DFT results

| Crystal | Symmetry | Case | Functional | Remark | ²⁵Mg Fermi contact term a_iso [MHz] | Anisotropic ²⁵Mg hyperfine coupling constant b (A∥ = a + 2b) [MHz] |
|---|---|---|---|---|---|---|
| m-HfO2 | - | Nb–Mg defect pair (Nb(Hf)–Mg(Hf)), charge 0, spin 1/2, about C1 symmetry, nucleus: Mg with 6 O at 2.10 to 2.23 Å, part of the defect, 2.17 Å from the atom with the most spin | HSE | this charge is never the stable one; the isotropic part lacks core polarization | 2.13 | -0.26 |
| MgO | - | Os dopant on a Mg site, charge -1, spin 1/2, about D4h symmetry, nucleus: Mg with 6 O at 2.08 to 2.13 Å, 2.94 Å from the atom with the most spin, mean of 4 alike | PBEsol on HSE06 geometries | the isotropic part lacks core polarization | -1.80 | -0.10 |
| 4H-SiC | P63mc | Mg on Si's site next to interstitial F, 4H polytype, charge 0, spin 1/2, on the quasi-cubic site of Si, about Cs symmetry, nucleus: Mg with 1 F at 1.79 Å, 4 C at 2.02 to 2.29 Å and 3 Si at 2.56 to 2.64 Å, part of the defect, 2.19 Å from the atom with the most spin | HSE | the isotropic part lacks core polarization | 1.69 | -2.90 |
| h-BN | P63/mmc | Mg on B's site next to O on N's site, at the measured lattice, charge -1, spin 1/2, about Cs symmetry, nucleus: Mg with 3 N at 1.92 to 2.29 Å and 1 O at 2.01 Å, part of the defect, 2.39 Å from the atom with the most spin | DD-PBE0 on HSE06 geometries | the isotropic part lacks core polarization | -50.2 | -4.00 |
| alpha-Al2O3 | R-3c | Mg–F defect pair (Mg(Al)–F(O)), charge +1, spin 1/2, about C1 symmetry, nucleus: Mg with 1 F at 1.93 Å and 5 O at 1.93 to 2.22 Å, part of the defect, 2.22 Å from the atom with the most spin | r²SCAN on HSE06 geometries | HSE06, which gave the structure, may spread the hole too far; the isotropic part lacks core polarization | 1.92 | -0.43 |
| monoclinic ZrO2 | P21/c | Cl on O's site next to Mg on Zr's site, charge -2, spin 1/2, on the O site with 3 Zr at a mean 2.09 Å, about C1 symmetry, nucleus: Mg with 5 O at 1.97 to 2.25 Å and 1 Cl at 2.35 Å, part of the defect, 4.63 Å from the atom with the most spin | PBEsol on HSE06 geometries | the isotropic part lacks core polarization | 0.00 | -0.02 |
| alpha-quartz SiO2 | P3_221 | Mg–Hf defect pair (Mg(Si)–Hf(Si)), charge -1, spin 1/2, about C1 symmetry, nucleus: Mg with 4 O at 1.83 to 2.03 Å, part of the defect, 2.03 Å from the atom with the most spin | PBEsol on HSE06 geometries | HSE06, which gave the structure, may spread the hole too far; the isotropic part lacks core polarization | 3.34 | -0.21 |
| wurtzite ZnO | P63mc | Ag on Zn's site next to Mg on Zn's site, charge +1, spin 1, about C1 symmetry, nucleus: Mg with 4 O at 1.93 to 1.96 Å, part of the defect, 3.35 Å from the atom with the most spin | DD-PBE0 on HSE06 geometries | the isotropic part lacks core polarization | 0.39 | -0.09 |